Simulation summary

formula, functional, remark, electron barrier [eV]
cubic CoSi2(110) deposited on rhombohedral GeTe(11-20), r²SCAN+rVV10 with HSE06 band edges, this method failed a lab check: a barrier's change between two metals on one substrate, 0.70